intermetallic ScNbSn (P4/nmm), on the lattice of ScNbGe by OFR2 => DOS near E$_F$ (about ±0.2 eV) 0.925 states/eV per atom
intermetallic Ti$_3$Mg$_2$ (R$\bar{3}$m) by WC => DOS near E$_F$ (about ±0.2 eV) 1.305 states/eV per atom, spin polarization P close to the Fermi level 0.72 %, largest on-site spin moment 0.740 Bohr magnetons
YCuNiGe$_2$ (yttrium copper nickel germanide) (I$\bar{4}$m2) by OFR2 => DOS near E$_F$ (about ±0.2 eV) 0.396 states/eV per atom
intermetallic LuTiAl$_6$ (P$\bar{6}$m2) by MS1 => DOS near E$_F$ (about ±0.2 eV) 0.421 states/eV per atom
L10 AuCu (P4/mmm), +1% uniaxial strain along [110] by TASK => DOS near E$_F$ (about ±0.2 eV) 0.271 states/eV per atom, Fermi-surface average of v$_F$ 10.71 10⁵ m/s
ordered W$_{0.625}$Mo$_{0.375}$ (P$\bar{4}$m2) by DFT-LDA (remark: doubtful) => DOS near E$_F$ (about ±0.2 eV) 0.474 states/eV per atom
Hf6NiSb2 (P-62m) by DFT (PBEsol) => DOS near E$_F$ (about ±0.2 eV) 0.589 states/eV per atom
intermetallic CaTi$_2$Ir$_2$ (I4/mmm), at 5 GPa by DFT (PBEsol) => DOS near E$_F$ (about ±0.2 eV) 0.790 states/eV per atom
Ga$_5$N$_4$As (Imm2), on the lattice of Al5N4As by HSE06 hybrid DFT => DOS near E$_F$ (about ±0.2 eV) 0.074 states/eV per atom
Sr$_2$Li$_2$SiGe (P4mm) by optPBE-vdW => DOS near E$_F$ (about ±0.2 eV) 0.659 states/eV per atom
intermetallic HfMg$_5$ (Cmmm) by r2SCAN meta-GGA => DOS near E$_F$ (about ±0.2 eV) 0.606 states/eV per atom
HfNbO4 (I-4m2), at 4 GPa by WC => DOS near E$_F$ (about ±0.2 eV) 0.796 states/eV per atom